Compound  Symmetry  Case  Method  Remark  Result
m-HfO<sub>2</sub>  -  tin-tantalum pair (Sn<sub>Hf</sub>–Ta<sub>Hf</sub>), net spin 0 μB at charge -1 and 1 μB at charge -2, in a metastable form at charge -1  HISS  such values missed their lab check  vertical emission energy for radiative electron capture at charge state -1 0.15 eV; E<sub>abs</sub> for electron photoemission to the conduction band from q = -2 (vertical) 2.08 eV
α-quartz SiO<sub>2</sub>  -  phosphorus-vacancy pair (P<sub>Si</sub>–V<sub>Si</sub>), net spin 1 μB at charge 0 and 0 μB at charge -1, in a metastable form at charge 0  DFT-r2SCAN  such energies were too low in their lab check  vertical emission energy for radiative electron capture at charge state 0 2.98 eV; E<sub>abs</sub> for electron photoemission to the conduction band from q = -1 (vertical) 5.86 eV; vertical luminescence energy for valence-band hole capture, initial defect charge -1 0.74 eV; E<sub>abs</sub> for hole photoemission to the valence band from q = 0 (vertical) 3.63 eV
CuAu-I ordered InGaAs2  P-4m2  Rh on Ga's site, net spin 1 μB at charge +1 and 2 μB at charge 0  DD-r²SCAN  the spin is unsure; such values missed their lab check  vertical emission energy for radiative electron capture at charge state +1 0.25 eV; E<sub>abs</sub> for electron photoemission to the conduction band from q = 0 (vertical) 0.49 eV; vertical luminescence energy for valence-band hole capture, initial defect charge 0 0.16 eV; E<sub>abs</sub> for hole photoemission to the valence band from q = +1 (vertical) 0.41 eV
A-type La<sub>2</sub>O<sub>3</sub>  -  chromium replacing lanthanum (Cr<sub>La</sub>), net spin 3 μB at charge 0 and 4 μB at charge -1  DD-r²SCAN  such values missed their lab check  vertical emission energy for radiative electron capture at charge state 0 0.64 eV; E<sub>abs</sub> for electron photoemission to the conduction band from q = -1 (vertical) 4.41 eV
zinc-blende CdTe  F-43m  Pd on Cd's site, net spin 2 μB at charge 0 and 1 μB at charge -1  HISS  such values missed their lab check  vertical emission energy for radiative electron capture at charge state 0 0.87 eV; E<sub>abs</sub> for electron photoemission to the conduction band from q = -1 (vertical) 1.31 eV; vertical luminescence energy for valence-band hole capture, initial defect charge -1 0.54 eV; E<sub>abs</sub> for hole photoemission to the valence band from q = 0 (vertical) 0.97 eV
monoclinic ZrO<sub>2</sub>  -  technetium replacing zirconium (Tc<sub>Zr</sub>), net spin 2 μB at charge -3 and 1 μB at charge -4, in a metastable form at charge -4  DD-r²SCAN  one charge is never the lowest (negative U); the spin is unsure; the host also self-traps holes; such values missed their lab check  vertical luminescence energy for valence-band hole capture, initial defect charge -4 4.41 eV
monoclinic InGaZnO<sub>4</sub>  P2/m, no. 10  aluminum-vacancy pair (Al<sub>Ga</sub>–V<sub>Zn</sub>), with its cations ordered, net spin 1 μB at charge -1 and 0 μB at charge -2  DD-r²SCAN  one charge is never the lowest (negative U); such values missed their lab check  vertical emission energy for radiative electron capture at charge state -1 0.73 eV; E<sub>abs</sub> for electron photoemission to the conduction band from q = -2 (vertical) 3.35 eV; vertical luminescence energy for valence-band hole capture, initial defect charge -2 0.73 eV; E<sub>abs</sub> for hole photoemission to the valence band from q = -1 (vertical) 3.35 eV
cubic Sc<sub>2</sub>O<sub>3</sub>  Ia-3, no. 206  oxygen monovacancy (V<sub>O</sub>), net spin 0 μB at charge +2 and 1 μB at charge +1  DFT-r2SCAN  such energies were too low in their lab check  vertical emission energy for radiative electron capture at charge state +2 0.73 eV; E<sub>abs</sub> for electron photoemission to the conduction band from q = +1 (vertical) 2.84 eV; vertical luminescence energy for valence-band hole capture, initial defect charge +1 1.60 eV; E<sub>abs</sub> for hole photoemission to the valence band from q = +2 (vertical) 3.70 eV
rutile SnO<sub>2</sub>  P4<sub>2</sub>/mnm, no. 136  ruthenium replacing tin (Ru<sub>Sn</sub>), net spin 3 μB at charge +1 and 2 μB at charge 0  HISS  such values missed their lab check  vertical emission energy for radiative electron capture at charge state +1 1.60 eV; E<sub>abs</sub> for electron photoemission to the conduction band from q = 0 (vertical) 3.13 eV; vertical luminescence energy for valence-band hole capture, initial defect charge 0 0.92 eV; E<sub>abs</sub> for hole photoemission to the valence band from q = +1 (vertical) 2.46 eV
wurtzite GaN  P63mc  As on N's site next to B on Ga's site, net spin 0 μB at charge +2 and 1 μB at charge +1  DFT-HSE06  such energies were too low in their lab check  vertical emission energy for radiative electron capture at charge state +2 0.75 eV; E<sub>abs</sub> for hole photoemission to the valence band from q = +2 (vertical) 2.47 eV
monoclinic Ga<sub>2</sub>O<sub>3</sub>  -  gold replacing gallium (Au<sub>Ga</sub>), on the Ga site with 6 O neighbours at a mean 2.00 Å, net spin 0 μB at charge 0 and 1 μB at charge -1  HISS  the host also self-traps holes; such values missed their lab check  vertical luminescence energy for valence-band hole capture, initial defect charge -1 2.29 eV; E<sub>abs</sub> for hole photoemission to the valence band from q = 0 (vertical) 5.35 eV
cubic BN  F-43m, no. 216  manganese replacing boron (Mn<sub>B</sub>), net spin 4 μB at charge 0 and 5 μB at charge -1  HISS  such values missed their lab check  vertical emission energy for radiative electron capture at charge state 0 2.89 eV; E<sub>abs</sub> for electron photoemission to the conduction band from q = -1 (vertical) 4.14 eV; vertical luminescence energy for valence-band hole capture, initial defect charge -1 2.51 eV; E<sub>abs</sub> for hole photoemission to the valence band from q = 0 (vertical) 3.76 eV
cubic GaP  -  silver replacing gallium (Ag<sub>Ga</sub>), net spin 1 μB at charge -1 and 0 μB at charge -2  DFT-r2SCAN  such energies were too low in their lab check  vertical emission energy for radiative electron capture at charge state -1 1.05 eV; E<sub>abs</sub> for electron photoemission to the conduction band from q = -2 (vertical) 1.26 eV; vertical luminescence energy for valence-band hole capture, initial defect charge -2 0.59 eV; E<sub>abs</sub> for hole photoemission to the valence band from q = -1 (vertical) 0.80 eV
2H-AlN  -  calcium-hydrogen pair (Ca<sub>Al</sub>–H<sub>i</sub>), net spin 1 μB at charge -1 and 0 μB at charge -2  HISS  one charge is never the lowest (negative U); the pair isn't bound at some charges; such values missed their lab check  vertical emission energy for radiative electron capture at charge state -1 1.87 eV; E<sub>abs</sub> for electron photoemission to the conduction band from q = -2 (vertical) 4.70 eV; vertical luminescence energy for valence-band hole capture, initial defect charge -2 1.92 eV; E<sub>abs</sub> for hole photoemission to the valence band from q = -1 (vertical) 4.75 eV
diamond (C)  -  substitutional niobium impurity (Nb<sub>C</sub>), net spin 1 μB at charge 0 and 2 μB at charge -1  HISS  such values missed their lab check  vertical emission energy for radiative electron capture at charge state 0 1.83 eV; E<sub>abs</sub> for electron photoemission to the conduction band from q = -1 (vertical) 1.94 eV; vertical luminescence energy for valence-band hole capture, initial defect charge -1 4.08 eV; E<sub>abs</sub> for hole photoemission to the valence band from q = 0 (vertical) 4.19 eV
3C-SiC  -  manganese replacing silicon (Mn<sub>Si</sub>), net spin 4 μB at charge -1 and 5 μB at charge -2  DFT-r2SCAN  one charge would lose its carrier to a band; such energies were too low in their lab check  vertical luminescence energy for valence-band hole capture, initial defect charge -2 1.68 eV
HfZrO<sub>4</sub>  Pc, no. 7  silicon-vacancy pair (Si<sub>Hf</sub>–V<sub>O</sub>), on the O site with 2 Hf + 1 Zr neighbours at a mean 2.11 Å, net spin 0 μB at charge 0 and 1 μB at charge -1, in a metastable form at charge 0  DD-r²SCAN  the host also self-traps holes; such values missed their lab check  vertical luminescence energy for valence-band hole capture, initial defect charge -1 3.91 eV; E<sub>abs</sub> for hole photoemission to the valence band from q = 0 (vertical) 6.11 eV
alpha-Al2O3  R-3c  Li on Al's site, net spin 0 μB at charge 0 and 1 μB at charge -1  DFT-HSE06  such energies were too low in their lab check  vertical emission energy for radiative electron capture at charge state 0 1.59 eV; E<sub>abs</sub> for hole photoemission to the valence band from q = 0 (vertical) 6.52 eV
bixbyite In<sub>2</sub>O<sub>3</sub>  -  carbon-hydrogen pair (C<sub>O</sub>–H<sub>i</sub>), net spin 1 μB at charge +2 and 0 μB at charge +1  HISS  it has rearranged away from the named sites; one charge is never the lowest (negative U); the host also self-traps holes; such values missed their lab check  vertical luminescence energy for valence-band hole capture, initial defect charge +1 1.55 eV
alpha-quartz GeO2  P3121  Mg on Ge's site, net spin 4 μB at charge +2 and 3 μB at charge +1, in a metastable form at charge +1  DFT-r2SCAN  it has rearranged away from the named sites; the same atoms are lower as another defect; the spin is unsure; one charge would lose its carrier to a band; such energies were too low in their lab check  vertical emission energy for radiative electron capture at charge state +2 3.39 eV; E<sub>abs</sub> for hole photoemission to the valence band from q = +2 (vertical) 0.83 eV
zinc-blende GaAs  F-43m  W on Ga's site, net spin 2 μB at charge +1 and 1 μB at charge 0  DD-r²SCAN  the spin is unsure; such values missed their lab check  vertical emission energy for radiative electron capture at charge state +1 0.31 eV; E<sub>abs</sub> for electron photoemission to the conduction band from q = 0 (vertical) 0.45 eV; vertical luminescence energy for valence-band hole capture, initial defect charge 0 0.90 eV; E<sub>abs</sub> for hole photoemission to the valence band from q = +1 (vertical) 1.04 eV
rutile TiO<sub>2</sub>  -  fluorine replacing oxygen (F<sub>O</sub>), net spin 0 μB at charge +1 and 1 μB at charge 0  DFT-HSE06  depends on the cell's size; the host also self-traps holes; such energies were too low in their lab check  vertical luminescence energy for valence-band hole capture, initial defect charge 0 2.06 eV
cubic Y2O3  Ia-3  Bi on Y's site, on the Y site with 6 O neighbours at a mean 2.28 Å, net spin 0 μB at charge -2 and 1 μB at charge -3, in a metastable form at charge -3  DD-r²SCAN  one charge is never the lowest (negative U); the host also self-traps holes; such values missed their lab check  vertical luminescence energy for valence-band hole capture, initial defect charge -3 4.75 eV
zincblende ZnTe  -  scandium replacing zinc (Sc<sub>Zn</sub>), net spin 0 μB at charge +1 and 1 μB at charge 0  DFT-r2SCAN  such energies were too low in their lab check  vertical emission energy for radiative electron capture at charge state +1 0.15 eV; E<sub>abs</sub> for electron photoemission to the conduction band from q = 0 (vertical) 0.43 eV; vertical luminescence energy for valence-band hole capture, initial defect charge 0 1.37 eV; E<sub>abs</sub> for hole photoemission to the valence band from q = +1 (vertical) 1.65 eV
Si-I  -  defect pair of a substitutional gold impurity and vanadium at an interstitial site, net spin 2 μB at charge 0 and 3 μB at charge -1  HISS  such values missed their lab check  vertical emission energy for radiative electron capture at charge state 0 0.39 eV; E<sub>abs</sub> for electron photoemission to the conduction band from q = -1 (vertical) 0.68 eV; vertical luminescence energy for valence-band hole capture, initial defect charge -1 0.74 eV; E<sub>abs</sub> for hole photoemission to the valence band from q = 0 (vertical) 1.03 eV
rocksalt MgO  -  rhenium replacing magnesium (Re<sub>Mg</sub>), net spin 2 μB at charge +1 and 1 μB at charge 0  DFT-r2SCAN  such energies were too low in their lab check  vertical emission energy for radiative electron capture at charge state +1 0.64 eV; E<sub>abs</sub> for electron photoemission to the conduction band from q = 0 (vertical) 2.99 eV; vertical luminescence energy for valence-band hole capture, initial defect charge 0 2.71 eV; E<sub>abs</sub> for hole photoemission to the valence band from q = +1 (vertical) 5.05 eV
zincblende AlAs  F-43m, no. 216  aluminum monovacancy (V<sub>Al</sub>), net spin 2 μB at charge +1 and 3 μB at charge 0, in a metastable form at charge +1  HISS  the same atoms are lower as another defect; may be a broken-symmetry spin state; the spin is unsure; such values missed their lab check  vertical emission energy for radiative electron capture at charge state +1 1.81 eV; E<sub>abs</sub> for electron photoemission to the conduction band from q = 0 (vertical) 2.34 eV; E<sub>abs</sub> for hole photoemission to the valence band from q = +1 (vertical) 0.56 eV
beta-Si<sub>3</sub>N<sub>4</sub>  P6<sub>3</sub>/m, no. 176  tantalum at an interstitial site (Ta<sub>i</sub>), net spin 3 μB at charge +2 and 2 μB at charge +1  HISS  such values missed their lab check  vertical emission energy for radiative electron capture at charge state +2 2.23 eV; E<sub>abs</sub> for electron photoemission to the conduction band from q = +1 (vertical) 3.51 eV; vertical luminescence energy for valence-band hole capture, initial defect charge +1 3.12 eV; E<sub>abs</sub> for hole photoemission to the valence band from q = +2 (vertical) 4.40 eV